Computed values

When the (221) face of monoclinic Co5Ir3 (No. 15) is calculated with DFT-r2SCAN, the γ_surf is 2.34 J/m².
When the (010) face of orthorhombic Ba4BiInO8 (No. 65) is calculated with DFT-r2SCAN, the γ_surf is 0.62 J/m².
When the (10-10) face of AlC3V4 MAX phase (No. 194) is calculated with DFT-r2SCAN, the γ_surf is 2.14 J/m².
We ran DFT-r2SCAN on the (01-18) surface of Mn6Co6Ga3Ge (R-3m) and found that its γ_surf is 1.97 J/m².
We ran DFT-r2SCAN on the (0001) face of trigonal Ba3Bi2O9Te (No. 165) and found that its γ_surf is 0.64 J/m².
When the (10-10) face of HP-bismuth oxide is calculated with r²SCAN+rVV10, the γ_surf is 0.60 J/m².
When the (10-11) face of hexagonal Al3Ca2Si (No. 191) is calculated with DFT-r2SCAN, the γ_surf is 1.01 J/m².
We ran DFT-r2SCAN on the (120) face of tetragonal Nb5Te4 (No. 87) (remark: perhaps lowered by a distortion) and found that its γ_surf is 0.40 J/m².
We ran DFT-r2SCAN on the (110) face of cubic gadolinium titanate (Gd2Ti2O7) (No. 227) and found that its γ_surf is 1.05 J/m².
We ran r²SCAN+rVV10 on the (104) face of orthorhombic Cl2LiO4Sb3 (No. 38) and found that its γ_surf is 0.49 J/m².
We ran DFT-r2SCAN on the (010) face of orthorhombic AlInO4Zn (No. 63) and found that its γ_surf is 1.30 J/m².
We ran r²SCAN+rVV10 on the (101) face of orthorhombic pyrophosphoryl fluoride (P2O3F4) (No. 54) and found that its γ_surf is 0.19 J/m².